Simulation summary

r²SCAN predicts that orthorhombic Al4GaZn [Cmcm, orthorhombic] has a ρλ product along the least favorable axis of 8.55 ×10⁻¹⁶ Ω m².